DFT results

[vdW-DF2] Ag₂O₃ in Fdd2, No. 43: formation energy = -0.27 eV per atom; vs lab value: formation enthalpy = 33.9 kJ/mol (298 K)
[N12] LaGaSe₂ in P2₁/m, No. 11 (remark: doubtful: it includes the strain energy of another functional's geometry): formation energy = -1.32 eV per atom
[LDA] AgCuCdSnTe₄ in I4̄, No. 82 (remark: doubtful: it includes the strain energy of another functional's geometry): formation energy = -0.13 eV per atom
[rVV10] Nb₃VSe₁₀ in Pm, No. 6: formation energy = -0.45 eV per atom
[HSE06] Zr₆AgIn in Pm3̄, No. 200: formation energy = -0.12 eV per atom
[PET-OMAD-S (machine-learned potential)] RhPS in P2₁3, No. 198: formation energy = -0.84 eV per atom
[r2SCAN+D3(BJ)] KHBr₂ in I4/mcm, No. 140: formation energy = -1.30 eV per atom
[PET-OMAD-S (machine-learned potential)] InAl₅As₃P₃ in P3m1, No. 156: formation energy = -0.43 eV per atom
[RPA@r2SCAN] YScIn2N4 in P4/mmm: formation energy = -0.88 eV per atom
[LDA] Pt₇Al in Fm3̄m, No. 225 (remark: doubtful: it includes the strain energy of another functional's geometry): formation energy = -0.35 eV per atom
[AM05] Sc₄MgAg in P4/mmm, No. 123: formation energy = -0.07 eV per atom
[r2SCAN] Ti₄InAlC₂ in P6̄m2, No. 187: formation energy = -0.83 eV per atom
[r2SCAN+rVV10+SOC] CdLuAlSe3Te in P1 (remark: doubtful: it includes the strain energy of another functional's geometry): formation energy = -1.05 eV per atom
[PBEsol] Pb₅SSe₃Te in I4mm, No. 107: formation energy = -0.48 eV per atom
[r2SCAN] ZrZnGa in C2/m, No. 12: formation energy = -0.56 eV per atom
[r2SCAN] Ca₃InO in Pm3̄m, No. 221: formation energy = -1.57 eV per atom
[HSE06] TaZrMo4 in F-43m: formation energy = -0.06 eV per atom
[PET-OMat-S (machine-learned potential)] CuIrS₂ in R3̄m, No. 166: formation energy = -0.29 eV per atom
[PET-OMAD-S (machine-learned potential)] SrCaMgBiSb in Cmc21: formation energy = -0.89 eV per atom
[r2SCAN] Eu4CdSTe4 in R3m: formation energy = -1.73 eV per atom
[PBEsol] BaBeSnO₄ in Cm, No. 8: formation energy = -2.28 eV per atom
[MACE-MPA-0 (machine-learned potential)] Fe₃CoPt₂ in P4/mmm, No. 123: formation energy = -0.14 eV per atom
[HSE06] BaGa2Al4 in Cmmm: formation energy = -0.24 eV per atom
[PBEsol] IrGa₂ in Immm, No. 71: formation energy = -0.36 eV per atom
[r2SCAN] ordered In₀.₂Ga₀.₈P in R3m, No. 160: formation energy = -0.47 eV per atom
[SCAN] NiCuZnAl in P4mm: formation energy = -0.39 eV per atom
[PBEsol] ordered Sr₀.₈Ba₀.₂Te in I4/mmm, No. 139: formation energy = -1.74 eV per atom
[HSE06] RbTlS₂ in P6̄m2, No. 187: formation energy = -0.64 eV per atom
[MACE-MPA-0+D3(BJ) (machine-learned potential)] Rb2Li2MgZnSe4 in C222: formation energy = -1.22 eV per atom
[BEEF-vdW] ordered Sn₀.₄Ge₀.₆ in R3m, No. 160: formation energy = 0.04 eV per atom
[PET-OMAD-S (machine-learned potential)] Mg3RhAg2 in P4/mmm: formation energy = -0.32 eV per atom
[PBEsol] Rb₂HfBr₄I₂ in C2/m, No. 12: formation energy = -1.65 eV per atom